Calculated properties

CoAl (Pm-3m), Br trapped at a vacancy of Al, Br next to 8 Co and 6 Al / PBEsol on rescaled r2SCAN geometries (remark: not checked against measurements; run without spin, though r2SCAN would give the crystal moments; the small cell strains the interstitial, raising its energy) / binding energy of interstitial Br to the vacancy (positive if they attract, without zero-point energy): 7.53 eV / binding energy of interstitial Br to the vacancy (positive if they attract, with zero-point energy from r2SCAN): 7.57 eV
Al (Fm-3m), Br trapped at a vacancy, Br next to 12 Al / PBEsol on rescaled r2SCAN geometries (remark: not checked against measurements; the small cell strains the interstitial, raising its energy) / binding energy of interstitial Br to the vacancy (positive if they attract, without zero-point energy): 3.18 eV / binding energy of interstitial Br to the vacancy (positive if they attract, with zero-point energy from r2SCAN): 3.20 eV
tantalum monocarbide (Fm-3m, No. 225), Br bound to the C vacancy, Br coordination: 6 Ta + 12 C / r2SCAN (remark: not checked against measurements; the small cell strains the interstitial, raising its energy) / binding energy of interstitial Br to the vacancy (positive if they attract, without zero-point energy): 5.59 eV / binding energy of interstitial Br to the vacancy (positive if they attract, with zero-point energy): 5.59 eV
rhodium aluminide (Pm-3m, No. 221), Br bound to the Rh vacancy, Br coordination: 8 Al + 6 Rh / RPBE on rescaled r2SCAN geometries (remark: not checked against measurements; the small cell strains the interstitial, raising its energy) / binding energy of interstitial Br to the vacancy (positive if they attract, without zero-point energy): 4.82 eV / binding energy of interstitial Br to the vacancy (positive if they attract, with zero-point energy from r2SCAN): 4.85 eV